Crystal & Symmetry & Functional & Result \\
\hline
Sr2RhAl2 & R-3m & r2SCAN meta-GGA & Sr-4d N(EF) per eV per Sr atom 0.42; Rh-4d N(EF) per eV per Rh atom 0.28; Al-3p N(EF) per eV per Al atom 0.29 \\
Nb4NiAs & P4/mcc & r2SCAN meta-GGA & Nb-4d N(EF) per eV per Nb atom 0.85; Ni-3d N(EF) per eV per Ni atom 0.64; As-4s N(EF) per eV per As atom 0.017; As-4p N(EF) per eV per As atom 0.062 \\
YZr4Zn5 & P4/mmm & r2SCAN meta-GGA & Y-4d N(EF) per eV per Y atom 1.03; Zr-4d N(EF) per eV per Zr atom 0.61; Zn-3d N(EF) per eV per Zn atom 0.010 \\
Mg4Pd5Sn & P4/mmm & r2SCAN meta-GGA & Pd-4d N(EF) per eV per Pd atom 0.19; Sn-5s N(EF) per eV per Sn atom 0.19; Sn-5p N(EF) per eV per Sn atom 0.42 \\
BaInSn & Imm2 & r2SCAN meta-GGA & Ba-5d N(EF) per eV per Ba atom 0.11; In-5s N(EF) per eV per In atom 0.049; In-5p N(EF) per eV per In atom 0.068; Sn-5s N(EF) per eV per Sn atom 0.031; Sn-5p N(EF) per eV per Sn atom 0.093 \\
ZrRu2 & Fd-3m & r2SCAN meta-GGA & Zr-4d N(EF) per eV per Zr atom 0.81; Ru-4d N(EF) per eV per Ru atom 1.26 \\
Ti6Zn7 & R-3m & r2SCAN meta-GGA & Ti-3d N(EF) per eV per Ti atom 0.97; Zn-3d N(EF) per eV per Zn atom 0.014 \\
BaCeCuS4 & P2_1/m & r2SCAN meta-GGA & Ba-5d N(EF) per eV per Ba atom 0.007; Ce-5d N(EF) per eV per Ce atom 0.020; Ce-4f N(EF) per eV per Ce atom 0.83; Cu-3d N(EF) per eV per Cu atom 0.093; S-3p N(EF) per eV per S atom 0.087 \\
IrBrCl3 & Cc & r2SCAN+rVV10 & Ir-5d N(EF) per eV per Ir atom 0.63; Br-4p N(EF) per eV per Br atom 0.48; Cl-3p N(EF) per eV per Cl atom 0.14 \\
HfPd3Ga2 & P-3m1 & r2SCAN meta-GGA & Hf-5d N(EF) per eV per Hf atom 0.78; Pd-4d N(EF) per eV per Pd atom 0.22; Ga-4s N(EF) per eV per Ga atom 0.051; Ga-4p N(EF) per eV per Ga atom 0.29 \\
ZrRh2In2 & P-3m1 & r2SCAN meta-GGA & Zr-4d N(EF) per eV per Zr atom 0.74; Rh-4d N(EF) per eV per Rh atom 0.52; In-5s N(EF) per eV per In atom 0.070; In-5p N(EF) per eV per In atom 0.54 \\
YMg9Zn3 & C2/m & r2SCAN meta-GGA & Y-4d N(EF) per eV per Y atom 0.99; Zn-3d N(EF) per eV per Zn atom 0.004 \\
Y2IrCuGa4 & Amm2 & r2SCAN meta-GGA & Y-4d N(EF) per eV per Y atom 0.56; Ir-5d N(EF) per eV per Ir atom 0.34; Cu-3d N(EF) per eV per Cu atom 0.077; Ga-4s N(EF) per eV per Ga atom 0.024; Ga-4p N(EF) per eV per Ga atom 0.24 \\
Nb2WSe6 & C2/m & r2SCAN+rVV10 & Nb-4d N(EF) per eV per Nb atom 0.45; W-5d N(EF) per eV per W atom 0.54; Se-4p N(EF) per eV per Se atom 0.19 \\
Sc2TiCo3 & Cmmm & r2SCAN meta-GGA & Sc-3d N(EF) per eV per Sc atom 0.26; Ti-3d N(EF) per eV per Ti atom 0.42; Co-3d N(EF) per eV per Co atom 0.14 \\
Zr2Pd9In & I4mm & r2SCAN meta-GGA & Zr-4d N(EF) per eV per Zr atom 0.57; Pd-4d N(EF) per eV per Pd atom 0.19; In-5s N(EF) per eV per In atom 0.071; In-5p N(EF) per eV per In atom 0.54 \\
ordered CaMg0.75Zn0.25 & P4/mmm & r2SCAN meta-GGA & Ca-3d N(EF) per eV per Ca atom 0.77; Zn-3d N(EF) per eV per Zn atom 0.005 \\
HgSnSe & P3m1 & r2SCAN+rVV10 & Hg-5d N(EF) per eV per Hg atom 0.001; Sn-5s N(EF) per eV per Sn atom 0.058; Sn-5p N(EF) per eV per Sn atom 0.12; Se-4p N(EF) per eV per Se atom 0.12 \\
LiPuZrSe4 & Imma & r2SCAN+rVV10 & Pu-6d N(EF) per eV per Pu atom 0.003; Pu-5f N(EF) per eV per Pu atom 0.19; Zr-4d N(EF) per eV per Zr atom 0.013; Se-4p N(EF) per eV per Se atom 0.003 \\
CoNi14Ga & Amm2 & r2SCAN meta-GGA & Co-3d N(EF) per eV per Co atom 1.20; Ni-3d N(EF) per eV per Ni atom 1.07; Ga-4s N(EF) per eV per Ga atom 0.10; Ga-4p N(EF) per eV per Ga atom 0.21 \\
SrCu2In4 & Pnma & r2SCAN meta-GGA & Sr-4d N(EF) per eV per Sr atom 0.33; Cu-3d N(EF) per eV per Cu atom 0.073; In-5s N(EF) per eV per In atom 0.076; In-5p N(EF) per eV per In atom 0.31 \\
In3Sn2GeTe6 & C2/m & r2SCAN+rVV10 & In-5s N(EF) per eV per In atom 0.40; In-5p N(EF) per eV per In atom 0.11; Sn-5s N(EF) per eV per Sn atom 0.094; Sn-5p N(EF) per eV per Sn atom 0.27; Ge-4s N(EF) per eV per Ge atom 0.046; Ge-4p N(EF) per eV per Ge atom 0.28 \\
Au4InSb2 & P-1 & r2SCAN meta-GGA & Au-5d N(EF) per eV per Au atom 0.10; In-5s N(EF) per eV per In atom 0.11; In-5p N(EF) per eV per In atom 0.33; Sb-5s N(EF) per eV per Sb atom 0.046; Sb-5p N(EF) per eV per Sb atom 0.56 \\
Ti6PtSb & Pm-3 & r2SCAN meta-GGA & Ti-3d N(EF) per eV per Ti atom 0.86; Pt-5d N(EF) per eV per Pt atom 0.11; Sb-5s N(EF) per eV per Sb atom 0.013; Sb-5p N(EF) per eV per Sb atom 0.096 \\
CoRh6Ga & C2/m & r2SCAN meta-GGA & Co-3d N(EF) per eV per Co atom 1.05; Rh-4d N(EF) per eV per Rh atom 0.71; Ga-4s N(EF) per eV per Ga atom 0.033; Ga-4p N(EF) per eV per Ga atom 0.13 \\
CrZn6 & Fm-3m & r2SCAN meta-GGA & Cr-3d N(EF) per eV per Cr atom 1.00; Zn-3d N(EF) per eV per Zn atom 0.008 \\
WFe3Pd12 & P4/mmm & r2SCAN meta-GGA & W-5d N(EF) per eV per W atom 1.05; Fe-3d N(EF) per eV per Fe atom 0.42; Pd-4d N(EF) per eV per Pd atom 0.25 \\
Sc3Au2Zn2 & Cmmm & r2SCAN meta-GGA & Sc-3d N(EF) per eV per Sc atom 1.31; Au-5d N(EF) per eV per Au atom 0.13; Zn-3d N(EF) per eV per Zn atom 0.023 \\
Sn3Se3S & Cmcm & r2SCAN+rVV10 & Sn-5s N(EF) per eV per Sn atom 0.27; Sn-5p N(EF) per eV per Sn atom 0.15; Se-4p N(EF) per eV per Se atom 0.41; S-3p N(EF) per eV per S atom 0.36 \\
PtGa & P6_3/mmc & r2SCAN meta-GGA & Pt-5d N(EF) per eV per Pt atom 0.13; Ga-4s N(EF) per eV per Ga atom 0.073; Ga-4p N(EF) per eV per Ga atom 0.21 \\
CuSn4S8 & F-43m & r2SCAN meta-GGA & Cu-3d N(EF) per eV per Cu atom 0.089; Sn-5s N(EF) per eV per Sn atom 0.26; Sn-5p N(EF) per eV per Sn atom 0.017; S-3p N(EF) per eV per S atom 0.19 \\
V6Ni7 & R-3m & r2SCAN meta-GGA & V-3d N(EF) per eV per V atom 1.19; Ni-3d N(EF) per eV per Ni atom 0.58 \\